{"formula": "Hf2Sn2S5Se3", "sg": "Pm", "xc": "TM", "remark": "doubtful: the gap is so narrow that the bands may be crossed or inverted", "calculated smallest direct gap [eV]": 0.650}